Simulation summary

[HSE06] Ga₂NAs (No. 26), neutral antisite As on the Ga sublattice (As_Ga) (site 2 of 2), 32 atoms per supercell, pure elements as reference (remark: doubtful: it includes the strain energy of another functional's geometry): formation energy E_f = 1.97 eV
[PBEsol] AlPdFeHf (No. 119), neutral antisite Pd on the Hf sublattice (Pd_Hf), 32 atoms per supercell, pure elements as reference: formation energy E_f = 1.02 eV
[LDA] Ni₇CoGe₄ (No. 6), neutral vacancy on the Ni sublattice (V_Ni) (site 5 of 7), 24 atoms per supercell, pure elements as reference (remark: doubtful: it includes the strain energy of another functional's geometry): formation energy E_f = 0.91 eV
[MACE-MPA-0 (machine-learned potential)] IrMgSrO₆ (No. 149), neutral vacancy on the O sublattice (V_O), 27 atoms per supercell, pure elements as reference: formation energy E_f = 0.64 eV
[HSE06] CrW₄NbN₆ (No. 187), neutral vacancy on the W sublattice (V_W) (site 2 of 2), 48 atoms per supercell, pure elements as reference (remark: not the ground state; doubtful: it includes the strain energy of another functional's geometry): formation energy E_f = -1.20 eV
[PBEsol] GaIr₄Y₄ (No. 12), neutral vacancy on the Y sublattice (V_Y) (6-fold site), 27 atoms per supercell, pure elements as reference: formation energy E_f = 4.12 eV
[r²SCAN+rVV10] Mn2AlSi (P4/mmm), neutral Mn vacancy, 32-atom cell, from the pure elements (remark: doubtful: it includes the strain energy of another functional's geometry): formation energy E_f = 0.16 eV
[PET-OMat-S (machine-learned potential)] CoTa₂Ti₂ (No. 139), neutral antisite Ta on the Co sublattice (Ta_Co), 25 atoms per supercell, pure elements as reference (remark: doubtful: it relaxed to a cell whose proportions differ from the given one's by over 8%): formation energy E_f = 1.73 eV
[SevenNet-l3i5+D3(BJ) (machine-learned potential)] Zn₂Hg₂MgS₅ (No. 160), neutral antisite Mg on the Zn sublattice (Mg_Zn) (site 2 of 2), 30 atoms per supercell, pure elements as reference: formation energy E_f = -1.30 eV
[OFR2] GaZn₂NiIr₂Zr₃ (No. 8), neutral antisite Ga on the Ir sublattice (Ga_Ir), 27 atoms per supercell, pure elements as reference (remark: doubtful: it includes the strain energy of another functional's geometry): formation energy E_f = 0.76 eV
[vdW-DF2] Al₆Ni₅Pt (No. 123), neutral vacancy on the Ni sublattice (V_Ni) (site 3 of 3), 48 atoms per supercell, pure elements as reference (remark: doubtful: it includes the strain energy of another functional's geometry): formation energy E_f = 0.74 eV
[TM] MoSc₂MgO₆ (No. 146), neutral vacancy on the Mo sublattice (V_Mo), 40 atoms per supercell, pure elements as reference (remark: doubtful: it includes the strain energy of another functional's geometry): formation energy E_f = 1.32 eV
[HSE06] CoNi2InSb (P-6m2), neutral Ni-on-Sb antisite, 30-atom cell, from the pure elements (remark: doubtful: it includes the strain energy of another functional's geometry): formation energy E_f = -1.50 eV
[r2SCAN] Al₃Ga₄As₇ (No. 146), neutral interstitial Al (Alᵢ), 42 atoms per supercell, pure elements as reference (remark: doubtful): formation energy E_f = 3.78 eV
[r²SCAN+D3(BJ)] Pt₂S₃Se, neutral vacancy on the S sublattice (V_S) (site 1 of 3) in a sheet, 36 atoms per supercell, pure elements as reference: formation energy E_f = 2.22 eV
[HSE06] BaScAuS3 (P21/m), neutral S vacancy (next to 1 Au and 2 Sc), 48-atom cell, from the pure elements (remark: doubtful: it includes the strain energy of another functional's geometry): formation energy E_f = 1.67 eV
[PET-OMat-S (machine-learned potential)] Hf₄SiN₃ (No. 194), neutral interstitial Si (Siᵢ), 48 atoms per supercell, pure elements as reference: formation energy E_f = 0.33 eV
[PET-OMAD-S (machine-learned potential)] Ir₉ZrSc₂ (No. 123), neutral antisite Ir on the Sc sublattice (Ir_Sc), 24 atoms per supercell, pure elements as reference: formation energy E_f = 2.25 eV
[PBEsol] Hf3NbC4 (Cmmm), neutral C vacancy (next to 5 Hf and 1 Nb), 32-atom cell, from the pure elements: formation energy E_f = 1.20 eV
[PBEsol] CaB₁₂Sn (No. 225), neutral interstitial Sn (Snᵢ), 56 atoms per supercell, pure elements as reference: formation energy E_f = 4.83 eV
[r²SCAN+SOC] Zn₆Cd₂S₅Se₃ (No. 156), neutral vacancy on the S sublattice (V_S) (site 3 of 5), 48 atoms per supercell, pure elements as reference (remark: doubtful: it includes the strain energy of another functional's geometry): formation energy E_f = 4.33 eV
[r²SCAN+SOC] BiSn₅Y₈ (No. 82), neutral vacancy on the Y sublattice (V_Y) (site 1 of 2), 28 atoms per supercell, pure elements as reference (remark: doubtful: it includes the strain energy of another functional's geometry): formation energy E_f = 2.06 eV
[r2SCAN] Rh₄YSr₂Sb₃ (No. 115), neutral antisite Sr on the Rh sublattice (Sr_Rh) (site 3 of 3), 30 atoms per supercell, pure elements as reference: formation energy E_f = 2.95 eV
[r²SCAN+SOC] Al₂Au₃ (No. 166), neutral interstitial Au (Auᵢ), gold-rich, 35 atoms/cell (remark: doubtful: it includes the strain energy of another functional's geometry): formation energy E_f = 1.19 eV